{"compound": "chalcopyrite ZnGeP2", "space_group": "I-42d", "system": "(110) surface, 3.9 Å film", "method": "PBE+D3", "electron affinity [eV]": 4.34, "experimental value": "ZnGeP2 (I-42d): electron affinity 3.5 eV"}
{"compound": "zinc-blende GaP", "space_group": "F-43m", "system": "(110) surface, 11.7 Å film", "method": "DFT (PBE)", "surface energy [J/m²]": 0.75, "experimental value": "surface energy 1.5 J/m² (single crystal, (110) face, indentation bend fracture)"}